According to HISS, a (101)-oriented MnFe₂Ni₃ surface (P4/nmm) (slab thickness = 9.9 Å) (remark: doubtful) has a work function of 4.0 eV.
According to r²SCAN, the (110) surface of Sr3PbTe4 (P4/mmm) (16.4 Å film) has a calculated band gap of 1.8 eV.